Calculated properties

Li7TaO6 [R3], Se substituting for O (6-fold site), 1 in 24 / MACE-MPA-0 (machine-learned potential) / substitution energy E_sub 4.7 eV
MgAuAg3 [C2/c], Cu substituting for Mg, 1 in 6 / DFT-r2SCAN / substitution energy E_sub 1.2 eV
β-HgS, point defect Ag_Hg, substituted fraction x = 1/27 / PET-OMat-S (machine-learned potential) / substitution energy E_sub 0.4 eV
Mg3BN3 [P4/mmm], Hg substituting for B, 1 in 8 / DFT (LDA) (remark: doubtful: it includes the strain energy of another functional's geometry) / substitution energy E_sub 4.1 eV